Simulation summary

wet-etch cleavage of the Si-C bond of Si(OH)3-CH2F by HF in water (cluster stand-in for an as-deposited or plasma-exposed low-k film) (3 further explicit waters, etchant at 1 mol/L, associative path) was studied in DLPNO-CCSD(T)/CBS//B3LYP-D4 plus ωB97M-V/SMD solvation (remark: this method missed its lab check), where its free energy of activation ΔG_act (25 °C, max. rise from reactants or any prior minimum) equals 156.0 kJ/mol and its decadic logarithm of the Eyring–Polanyi rate per bond in s⁻¹ at 25 °C with etchant at 1 mol dm⁻³ equals -14.5. Within PBE0-D3(BJ)/SMD//B3LYP-D4, aqueous Al-O scission with H2O2 as the etching species (no O-O cleavage, AlCl2(H2O)-OAl(OH)2(H2O) cluster for Al2O3) (3 further explicit waters, etchant at 1 mol/L, an alternative to the lowest path found, a path on which the metal first binds the new group) (remark: this method missed its lab check; the metal has fewer neighbors than in many solids, so may react far more easily than its film; the metal may hold too few waters; ωB97M-V's barriers on metals are below measured ones; forms with a further bridge, which can be much lower, were left out) is found to have a free energy of activation ΔG_act (25 °C, max. rise from reactants or any prior minimum) of 53.1 kJ/mol. wet-etch cleavage of the Si-C bond of SiF3-CH2Cl by HF in water (cluster stand-in for an as-deposited or plasma-exposed low-k film) (3 further explicit waters, etchant at 1 mol/L, associative path) was studied in ωB97M-V/C-PCM//B3LYP-D4 (remark: this method missed its lab check), where its free energy of activation ΔG_act (25 °C, max. rise from reactants or any prior minimum) equals 137.3 kJ/mol and its decadic logarithm of the Eyring–Polanyi rate per bond in s⁻¹ at 25 °C with etchant at 1 mol dm⁻³ equals -11.3. Within PBE0-D3(BJ)/SMD//B3LYP-D4, Sn–O bond cleavage in Sn(CH3)(OH)2-OSn(OH)2CH3 (tin-oxo photoresist cluster model) by HF in aqueous solution (3 further explicit waters, etchant at 1 mol/L, an alternative to the lowest path found, a path on which the metal first binds the new group) (remark: this method missed its lab check; the metal has fewer neighbors than in many solids, so may react far more easily than its film; the metal may hold too few waters; ωB97M-V's barriers on metals are below measured ones; forms with a further bridge, which can be much lower, were left out) is found to have a free energy of activation ΔG_act (25 °C, max. rise from reactants or any prior minimum) of 32.1 kJ/mol. the aqueous cleavage of the Si-Si bond of SiF3-SiH2PH2 (a cluster model of phosphorus-doped silicon) by water (3 further explicit waters, in pure water, associative path) was studied in PBE0-D3(BJ)/SMD//B3LYP-D4 (remark: this method missed its lab check), where its free energy of activation ΔG_act (25 °C, max. rise from reactants or any prior minimum) equals 86.8 kJ/mol and its per-bond log10 TST rate (rate in s⁻¹) in water alone at T = 25 °C equals -2.4. aqueous H3O⁺ attack on the Si-O bond of the Si(CH2CH2CF3)(CH3)2-OSiH3 cluster (silylated oxide or low-k film model) by acid hydrolysis (3 further explicit waters, etchant at 1 mol/L, associative path) was studied in LC-ωPBE-D3(BJ)/SMD//B3LYP-D4 (remark: this method missed its lab check; probably too high, as the hydronium must stay beside the bond), where its free energy of activation ΔG_act (25 °C, max. rise from reactants or any prior minimum) equals 101.1 kJ/mol and its decadic logarithm of the Eyring–Polanyi rate per bond in s⁻¹ at 25 °C with etchant at 1 mol dm⁻³ equals -4.9. H3PO4-mediated hydrolytic cleavage of the Si–Si bond of the silicon model cluster SiH2(OH)-SiH3 in water (3 further explicit waters, etchant at 1 mol/L, direct path with no adduct) was studied in LC-ωPBE-D3(BJ)/SMD//B3LYP-D4 (remark: this method missed its lab check), where its free energy of activation ΔG_act (25 °C, max. rise from reactants or any prior minimum) equals 129.0 kJ/mol and its decadic logarithm of the Eyring–Polanyi rate per bond in s⁻¹ at 25 °C with etchant at 1 mol dm⁻³ equals -9.8. Within LC-ωPBE-D3(BJ)/SMD//B3LYP-D4, the aqueous cleavage of the Ge-Ge bond of Ge(OH)3-GeH3 (a cluster model of germanium) by water (helped by NH3) (3 further explicit waters, etchant at 1 mol/L, associative path) (remark: this method missed its lab check; ωB97M-V's barriers for Ge and SiGe are far above those from measured etch rates) is found to have a free energy of activation ΔG_act (25 °C, max. rise from reactants or any prior minimum) of 116.7 kJ/mol and a decadic logarithm of the Eyring–Polanyi rate per bond in s⁻¹ at 25 °C with etchant at 1 mol dm⁻³ of -7.7. Within LC-ωPBE-D3(BJ)/SMD//B3LYP-D4, the aqueous oxidation of the Si-Si bond of SiH(OH)2-SiH3 (a cluster model of silicon) by H2O2 (3 further explicit waters, etchant at 1 mol/L, a second alternative to the lowest path found, multistep oxidation) (remark: this method missed its lab check) is found to have a free energy of activation ΔG_act (25 °C, max. rise from reactants or any prior minimum) of 121.1 kJ/mol. the aqueous cleavage of the Si-H bond of SiH2(GeH3)-H (a cluster model of SiGe) by OH⁻ with N(CH3)4⁺ (3 further explicit waters, etchant at 1 mol/L, its parts already together, associative path) was studied in PBE0-D3(BJ)/SMD//B3LYP-D4 (remark: this method missed its lab check), where its free energy of activation ΔG_act (25 °C, max. rise from reactants or any prior minimum) equals 70.2 kJ/mol and its log10 of the Eyring rate constant per bond (s⁻¹) at 25 °C and 1 M preassociated etchant equals 0.5. Si–O bond cleavage in the borosilicate glass cluster model Si(OH)3–OB(OH)3⁻ by aqueous H2PO4⁻ (3 further explicit waters, etchant at 1 mol/L, associative path) was studied in LC-ωPBE-D3(BJ)/SMD//B3LYP-D4 (remark: this method missed its lab check; continuum solvation is poor at so high a charge), where its free energy of activation ΔG_act (25 °C, max. rise from reactants or any prior minimum) equals 49.8 kJ/mol and its decadic logarithm of the Eyring–Polanyi rate per bond in s⁻¹ at 25 °C with etchant at 1 mol dm⁻³ equals 4.1. Si-N bond breaking by 2 HF (aqueous, Si3N4 cluster model Si(OH)3-NHSi(OH)3) (3 further explicit waters, etchant at 1 mol/L, its parts already together, associative path) was studied in PBE0-D3(BJ)/SMD//B3LYP-D4 (remark: this method missed its lab check; ωB97M-V's Si-N barriers are far below those from measured etch rates), where its free energy of activation ΔG_act (25 °C, max. rise from reactants or any prior minimum) equals 37.1 kJ/mol and its log10 of the Eyring rate constant per bond (s⁻¹) at 25 °C and 1 M preassociated etchant equals 6.3.